Simulation summary

cassiterite (O2Sn), -2% biaxial strain parallel to (110) | AM05 | strain-induced change in total energy: 17.46 meV atom⁻¹ | avg. in-plane stress (+ = tension): -11.52 GPa
tetragonal Al2GaInP4 in No. 111, -3.6% strain along the [001] axis, no transverse cell relaxation | DFT (PBE) | strain-induced change in total energy: 10.34 meV atom⁻¹ | uniaxial stress (tension positive): -4.132 GPa
monoclinic Ag7InO4 in No. 12, +2.25% biaxial strain parallel to (001) | DFT (PBEsol) | strain-induced change in total energy: 0.878 meV atom⁻¹ | avg. in-plane stress (+ = tension): 0.357 GPa
rhombohedral Co2NiRuSi8 in No. 160, -2% uniaxial strain parallel to [1-100] | MACE-MPA-0 (machine-learned potential) | strain-induced change in total energy: 1.708 meV atom⁻¹ | uniaxial stress (tension positive): -2.042 GPa
ZrSiO4 in I41/amd, +1.5% biaxial strain in the (100) plane | rigid-ion Morse (force field) | strain-induced change in total energy: 8.222 meV atom⁻¹ | avg. in-plane stress (+ = tension): 7.712 GPa
trigonal As2B3GaSb2 in No. 156, +0.8% uniaxial strain parallel to [0001] | SevenNet-l3i5 (machine-learned potential) | strain-induced change in total energy: 0.604 meV atom⁻¹ | uniaxial stress (tension positive): 1.349 GPa
monoclinic GeMg2N4Sn in No. 7, biaxially strained by +1.5% in the (100) plane, cell otherwise fixed | PET-MAD-S 1.6+D3(BJ) (machine-learned potential) | strain-induced change in total energy: 5.970 meV atom⁻¹ | avg. in-plane stress (+ = tension): 4.901 GPa
rhombohedral AlGaSb2 in No. 160, strained +2.25% in shear between [1-100] and [11-20] | CHGNet 0.3.0+D3(BJ) (machine-learned potential) | strain-induced change in total energy: 0.254 meV atom⁻¹ | shear stress: 0.112 GPa